DFT results

formula & space group & case & theory & remark & result \\
\hline
HfN & Fm$\bar{3}$m, #225 & Pd$_\text{i}$ defect & r2SCAN & not checked against measurements; it pushes an atom of N off its site & Pd defect formation energy (reference: elemental bulk Pd) 8.63 eV \\
step CH$_{3}$OH* → CH$_{2}$OH* + H* on hfac-precovered Rh(111) (1.3 hfac/nm²) & - & 1.57 nm² cell, hfac: hexafluoroacetylacetonate & optB88-vdW//rev-vdW-DF2 & not checked against measurements & ΔE$_{rxn}$ (species adsorbed separately) 0.13 eV \\
ZnO (P63mc) at a doping level of 1.2×10²¹ cm⁻³ (2.78% substitution of Zn by Ge) & - & neutral dopant in a 3m configuration, repeated periodically, cell clamped at the dopant-free r2SCAN lattice, SO coupling ignored & r2SCAN & not checked against measurements; another form is close in energy, and other methods may prefer it & ε$_{F}$ − ε$_{c}$ for the undoped host with a jellium background at matched electron concentration 1.691 eV \\
H interstitial defect in the vicinity of the orthorhombic HfO$_{2}$(100)/a-SiO$_{2}$ interface & - & site in a-SiO$_{2}$ at 1.5 Å from interface no. 2, bound to 1 O in the +1 state and to 1 Hf plus 1 Si in the -1 state & HSE06 & one site in one model; one charge is only metastable; the H stays a proton, with its electrons on the stack's own atoms; this method missed its lab check & E$_{t}$ − E$_{V}$ (+1/0, o-HfO$_{2}$) 6.22 eV; ε(+1/0) below the CBM of orthorhombic HfO$_{2}$ -0.19 eV; ε(+1/0) − E$_{VBM}$, a-SiO$_{2}$ 6.67 eV; energy from the +1/0 transition level up to the amorphous SiO$_{2}$ CBM 0.80 eV \\
gas-phase dissociation NbPhCl4⁺ → NbPhCl3⁺ + Cl & - & - & ωB97M-V//ωB97X-D3(BJ) & not checked against measurements & reaction energy for dissociation at 0 K 1.52 eV \\
zircon-type ZrSiO$_{4}$ & - & Al$_\text{Si}$-P$_\text{Si}$, charge +1, spin 1/2, about Cs symmetry, nucleus: P with 4 O at 1.54 Å, part of the defect, 5.24 Å from the atom with the most spin & HSE06 & the isotropic part lacks core polarization & weakest principal phosphorus-31 hyperfine coupling -0.25 MHz; ³¹P A-tensor principal component of second-largest magnitude -0.28 MHz; strongest principal phosphorus-31 hyperfine coupling 0.37 MHz \\
reaction WH2Cp2(g) + 4/3 (CH3)2NNH2(g) → W(s) + 2 cyclo[CH2CH2CH2CHCH](g) + 4/3 CH3NCH2(g) + 2/3 N2(g) & - & - & ωB97M(2) with measured sublimation enthalpies & the same calculation in ωB97M-V missed its lab check & reaction enthalpy at 298 K -1.51 eV \\
β-Ga$_{2}$O$_{3}$ & - & P$_\text{O}$ defect, 4-fold Ga-coordinated O site, mean distance 2.01 Å, total magnetic moment 0 μB for q = +5 and 1 μB for q = +4 & HSE06 + one-dimensional multiphonon theory & it has rearranged away from the named sites; the same atoms are lower as another defect; one charge is never the lowest (negative U); an unsure charge correction; from an extrapolated curve; near or past the s-wave limit, so it only shows fast capture; such values missed their lab check badly, and real capture can be far faster & electron capture cross section by direct multiphonon emission at 300 K for the defect in charge state +5 6.4e-14 cm²; electron capture cross section by direct multiphonon emission at 150 K for the defect in charge state +5 9.6e-14 cm²; electron capture cross section by direct multiphonon emission at 450 K for the defect in charge state +5 5.4e-14 cm²; C$_{n}$ (300 K, direct multiphonon capture, defect charge q = +5 before capture) 1.4e-06 cm³/s; apparent activation energy for thermally activated electron capture, from σ$_{n}$(T) near 300 K, capture at charge +5 -0.01 eV \\
the gas-phase protolysis MoHCp(CO)3 + N2H4 → Mo(NH2NH)Cp(CO)3 + H2 & - & - & transition-state theory with Eckart tunneling on r2SCAN-D4//ωB97X-D3(BJ) & the same calculation in ωB97M-V missed its lab check on rates; part of the path wasn't followed, so the barrier may be higher & log10 of the high-pressure-limit rate constant (cm³ molecule⁻¹ s⁻¹) at 100 °C -44.3; log10 of the high-pressure-limit rate constant (cm³ molecule⁻¹ s⁻¹) at 200 °C -37.9; log10 of the high-pressure-limit rate constant (cm³ molecule⁻¹ s⁻¹) at 300 °C -33.7; log10 of the high-pressure-limit rate constant (cm³ molecule⁻¹ s⁻¹) at 400 °C -30.6 \\
sinoite (Si$_{2}$N$_{2}$O) & - & Co$_\text{Si}$ defect, charge -2, spin 3/2, about C1 symmetry, nucleus: N with 2 Si at 1.64 to 1.65 Å and 1 Co at 1.95 Å, 1.95 Å from the atom with the most spin & DD-PBE0 on HSE06 geometries & - & isotropic ¹⁴N hfcc 3.52 MHz; ¹⁴N anisotropic hyperfine constant b (A∥ = a + 2b) 0.77 MHz; ¹⁴N nuclear quadrupole coupling constant 1.15 MHz; atomic spin population (Voronoi partitioning) 0.047 electrons \\
clean (10$\bar{1}$0)-oriented InN surface & - & reaction Ga(C2H5)3(g) → Ga(C2H5)2* + C2H5* (dissociative adsorption; Ga(C2H5)2 goes to the N atom and C2H5 to the In atom) at two bonded surface atoms (bare In and bare N), 1.61 nm² slab cell & HSE06-D3(BJ)//r2SCAN+rVV10 & not checked against measurements & E$_{ads}$ before reaction (negative = bound) -2.36 eV; reaction energy ΔE, separated reactants → product -3.07 eV \\
amorphous In-Ga-Zn oxide (In:Ga:Zn = 2:3:1) & - & O atom (bonded to 2 In and 2 Ga at 2.01 to 2.39 Å), defect-free, quenched sample 8 & r2SCAN & such values missed their lab check; a learned potential made the glass; the sign means little, as η is near 1 & oxygen-17 quadrupolar coupling C_Q 2.15 MHz; asymmetry η$_{Q}$ of the quadrupole coupling tensor 0.92 \\